Calculated properties

Formula & Space group & System & Theory & Remark & Result \\
\hline
H at an interstitial site in amorphous Ga-Zn oxide (Ga:Zn = 1:1 at. ratio) & - & sample #2 (162 atoms), Fermi level at the CBM, relative to ½H$_2$ & r²SCAN & a learned potential made the glass; the activation energy is too high, to judge by measurements & sum of the lowest formation energy and the long-range migration barrier, charge +1 0.61 eV \\
vanadium disilicide (10$\bar{1}$0) & P6$_2$22 & outer planes as cut: V2/Si/Si2/V at depths of 0.0/0.7/1.3/2.0 Å & optB88-vdW//rev-vdW-DF2 & not checked against measurements & E$_{surf}$ (at mid-range chemical potentials) 3.1 J m-2 \\
amorphous GaZnO_x (Ga/Zn = 5/1) & - & O atom (neighbours Ga at 1.83 Å (which has 4 O), Zn at 1.91 Å (4 O), Ga at 1.91 Å (4 O); 2.11 Å from the defect) at an O vacancy (charge +1; the missing O was bonded to 2 Ga and 1 Zn; nearest metals Ga at 1.6 Å, Ga at 1.7 Å, Zn at 2.2 Å, Ga at 2.9 Å and Ga at 3.2 Å) & HSE06 on r2SCAN geometries & not checked against measurements; a learned potential made the glass; this form is never the stable one in HSE06 & A$_{iso}$(¹⁷O) -93.0 MHz; smallest-magnitude principal value of the ¹⁷O hyperfine tensor -84.0 MHz; ¹⁷O hyperfine tensor eigenvalue of second-largest magnitude -84.0 MHz; largest-magnitude principal value of the ¹⁷O hyperfine tensor -109 MHz \\
bare m-ZrO$_2$($\bar{1}$11) surface & - & C atom (bonded to 2 C and N) of intact adsorbed aniline, surface coverage 0.75 nm⁻² & r2SCAN ΔSCF on r2SCAN+rVV10 geometries & its lab check passed, but had no case like this & C 1s binding energy (referenced to the vacuum level of the adsorbate-free surface, calibrated to one measured line) 291.23 eV \\